perovskite-type BaZrO₃ in which scandium replaces 1 of the zirconium atoms and fluorine replaces 1 of the oxygen atoms in 8 formula units, lowest arrangement found, stress-free, space group Pm, pseudocubic axes a ≤ b ≤ c | PBEsol on r²SCAN+rVV10 geometries (remark: not checked against measurements; its symmetry isn't settled) | mean Born effective charge of F along a -1.32 e | mean Born effective charge of F along b -1.33 e | mean Born effective charge of F along c -2.40 e
perovskite SrHfO3 with 1 In for Hf and 1 F for O in 8 formula units, lowest arrangement found, stress-free, space group P1, pseudocubic axes a ≤ b ≤ c | PBEsol on r²SCAN+rVV10 geometries (remark: not checked against measurements) | mean Born effective charge of F along a -1.33 e | mean Born effective charge of F along b -1.23 e | mean Born effective charge of F along c -2.30 e